At the r2SCAN+U level, Mg2FeF6 in P42/mnm (at 600 K) shows a phonon frequency below which 50% of the heat is carried for a grain size of 100 nm of 108 cm⁻¹ and a phonon frequency below which 90% of the heat is carried for a grain size of 100 nm of 275 cm⁻¹.
At the r2SCAN level, YGaO₃ in C2/c, monoclinic (at 300 K) shows a phonon frequency below which 50% of the heat is carried for a grain size of 100 nm of 81 cm⁻¹ and a phonon frequency below which 90% of the heat is carried for a grain size of 100 nm of 228 cm⁻¹.
According to r2SCAN, LiCa3OsO6 in R-3c (at 300 K) has a phonon frequency below which 50% of the heat is carried for a grain size of 100 nm of 73 cm⁻¹ and a phonon frequency below which 90% of the heat is carried for a grain size of 100 nm of 241 cm⁻¹.
At the r2SCAN+U level, SrFe3O(PO4)3 in P21/m (at 600 K) shows a phonon frequency below which 50% of the heat is carried for a grain size of 100 nm of 66 cm⁻¹ and a phonon frequency below which 90% of the heat is carried for a grain size of 100 nm of 321 cm⁻¹.
At the r2SCAN+rVV10 level, LaY₃Se₆ in P2₁/m, monoclinic (at 300 K) shows a phonon frequency below which 50% of the heat is carried for a grain size of 100 nm of 58 cm⁻¹ and a phonon frequency below which 90% of the heat is carried for a grain size of 100 nm of 131 cm⁻¹.
According to r2SCAN, GdMoN₃ in C2/c, monoclinic (at 300 K) has a phonon frequency below which 50% of the heat is carried for a grain size of 100 nm of 63 cm⁻¹ and a phonon frequency below which 90% of the heat is carried for a grain size of 100 nm of 210 cm⁻¹.
According to r2SCAN+rVV10, CdAlSbSe in R3m, rhombohedral (at 600 K) has a phonon frequency below which 50% of the heat is carried for a grain size of 100 nm of 55 cm⁻¹ and a phonon frequency below which 90% of the heat is carried for a grain size of 100 nm of 96 cm⁻¹.
At the r2SCAN+rVV10 level, CmTeCl in P4/nmm, tetragonal (at 300 K) shows a phonon frequency below which 50% of the heat is carried for a grain size of 100 nm of 71 cm⁻¹ and a phonon frequency below which 90% of the heat is carried for a grain size of 100 nm of 206 cm⁻¹.
At the r2SCAN+U level, CuNi₃O₄ in Cmmm, orthorhombic (at 600 K) shows a phonon frequency below which 50% of the heat is carried for a grain size of 100 nm of 118 cm⁻¹ and a phonon frequency below which 90% of the heat is carried for a grain size of 100 nm of 274 cm⁻¹.
According to r2SCAN+U, Y₃FeO₆ in Cmc2₁, orthorhombic (at 600 K) has a phonon frequency below which 50% of the heat is carried for a grain size of 100 nm of 72 cm⁻¹ and a phonon frequency below which 90% of the heat is carried for a grain size of 100 nm of 235 cm⁻¹.
At the r2SCAN+rVV10 level, BaGeP2 in I-42d (at 600 K) shows a phonon frequency below which 50% of the heat is carried for a grain size of 100 nm of 47 cm⁻¹ and a phonon frequency below which 90% of the heat is carried for a grain size of 100 nm of 145 cm⁻¹.
At the r2SCAN level, TaMnIrAl in F4̄3m, cubic (at 300 K) shows a phonon frequency below which 50% of the heat is carried for a grain size of 100 nm of 101 cm⁻¹ and a phonon frequency below which 90% of the heat is carried for a grain size of 100 nm of 180 cm⁻¹.
According to r2SCAN, Y₃SbO₃ in C2/m, monoclinic (at 300 K) has a phonon frequency below which 50% of the heat is carried for a grain size of 100 nm of 65 cm⁻¹ and a phonon frequency below which 90% of the heat is carried for a grain size of 100 nm of 219 cm⁻¹.
At the r2SCAN level, BaNiC₂ in Amm2, orthorhombic (at 300 K) shows a phonon frequency below which 50% of the heat is carried for a grain size of 100 nm of 100 cm⁻¹ and a phonon frequency below which 90% of the heat is carried for a grain size of 100 nm of 310 cm⁻¹.
According to r2SCAN, InBS₂ in R3̄m, rhombohedral (at 300 K) has a phonon frequency below which 50% of the heat is carried for a grain size of 100 nm of 175 cm⁻¹ and a phonon frequency below which 90% of the heat is carried for a grain size of 100 nm of 323 cm⁻¹.
At the r2SCAN level, BiMnS₂Cl in Pnma, orthorhombic (at 300 K) shows a phonon frequency below which 50% of the heat is carried for a grain size of 100 nm of 42 cm⁻¹ and a phonon frequency below which 90% of the heat is carried for a grain size of 100 nm of 139 cm⁻¹.
At the r2SCAN+rVV10 level, As2Se2S in C2/m (at 300 K) shows a phonon frequency below which 50% of the heat is carried for a grain size of 100 nm of 49 cm⁻¹ and a phonon frequency below which 90% of the heat is carried for a grain size of 100 nm of 108 cm⁻¹.
According to r2SCAN, 1111-type CaFeAsF (at 600 K) has a phonon frequency below which 50% of the heat is carried for a grain size of 100 nm of 88 cm⁻¹ and a phonon frequency below which 90% of the heat is carried for a grain size of 100 nm of 239 cm⁻¹.
According to r2SCAN+U, SrCrF₄ in I4/mcm, tetragonal (at 600 K) has a phonon frequency below which 50% of the heat is carried for a grain size of 100 nm of 58 cm⁻¹ and a phonon frequency below which 90% of the heat is carried for a grain size of 100 nm of 205 cm⁻¹.
At the r2SCAN level, AuRhO₂ in P6₃/mmc, hexagonal (at 600 K) shows a phonon frequency below which 50% of the heat is carried for a grain size of 100 nm of 156 cm⁻¹ and a phonon frequency below which 90% of the heat is carried for a grain size of 100 nm of 264 cm⁻¹.
At the r2SCAN level, TiMnNiAl in F4̄3m, cubic (at 300 K) shows a phonon frequency below which 50% of the heat is carried for a grain size of 100 nm of 171 cm⁻¹ and a phonon frequency below which 90% of the heat is carried for a grain size of 100 nm of 267 cm⁻¹.
At the r2SCAN+rVV10 level, CuMgInTe3 in Cm (at 300 K) shows a phonon frequency below which 50% of the heat is carried for a grain size of 100 nm of 40 cm⁻¹ and a phonon frequency below which 90% of the heat is carried for a grain size of 100 nm of 80 cm⁻¹.
According to r2SCAN, RbLaF₄ in Pnma, orthorhombic (at 300 K) has a phonon frequency below which 50% of the heat is carried for a grain size of 100 nm of 54 cm⁻¹ and a phonon frequency below which 90% of the heat is carried for a grain size of 100 nm of 145 cm⁻¹.
According to r2SCAN, SrInAsO in P6₃mc, hexagonal (at 300 K) has a phonon frequency below which 50% of the heat is carried for a grain size of 100 nm of 65 cm⁻¹ and a phonon frequency below which 90% of the heat is carried for a grain size of 100 nm of 135 cm⁻¹.
At the r2SCAN level, La3MnInS7 in P63 (at 300 K) shows a phonon frequency below which 50% of the heat is carried for a grain size of 100 nm of 35 cm⁻¹ and a phonon frequency below which 90% of the heat is carried for a grain size of 100 nm of 96 cm⁻¹.
At the r2SCAN+U level, Mg2NiF6 in P42/mnm (at 600 K) shows a phonon frequency below which 50% of the heat is carried for a grain size of 100 nm of 118 cm⁻¹ and a phonon frequency below which 90% of the heat is carried for a grain size of 100 nm of 279 cm⁻¹.
At the r2SCAN+U level, double perovskite Ba₂CoMoO₆ (at 600 K) shows a phonon frequency below which 50% of the heat is carried for a grain size of 100 nm of 83 cm⁻¹ and a phonon frequency below which 90% of the heat is carried for a grain size of 100 nm of 362 cm⁻¹.
At the r2SCAN level, Sr₃Mg₂Cu₂As₄ in P3̄m1, trigonal (at 300 K) shows a phonon frequency below which 50% of the heat is carried for a grain size of 100 nm of 77 cm⁻¹ and a phonon frequency below which 90% of the heat is carried for a grain size of 100 nm of 139 cm⁻¹.
According to r2SCAN, Ba4Cu3SnO9 in Pm-3n (at 300 K) has a phonon frequency below which 50% of the heat is carried for a grain size of 100 nm of 68 cm⁻¹ and a phonon frequency below which 90% of the heat is carried for a grain size of 100 nm of 197 cm⁻¹.
According to r2SCAN+U, spinel ZnFeCrO₄ in Imma, orthorhombic (at 600 K) has a phonon frequency below which 50% of the heat is carried for a grain size of 100 nm of 93 cm⁻¹ and a phonon frequency below which 90% of the heat is carried for a grain size of 100 nm of 255 cm⁻¹.
At the r2SCAN level, ZrPdSn in F-43m (at 300 K) shows a phonon frequency below which 50% of the heat is carried for a grain size of 100 nm of 91 cm⁻¹ and a phonon frequency below which 90% of the heat is carried for a grain size of 100 nm of 163 cm⁻¹.
At the r2SCAN+rVV10 level, KBiGeS₄ in P2₁/c, monoclinic (at 300 K) shows a phonon frequency below which 50% of the heat is carried for a grain size of 100 nm of 28 cm⁻¹ and a phonon frequency below which 90% of the heat is carried for a grain size of 100 nm of 143 cm⁻¹.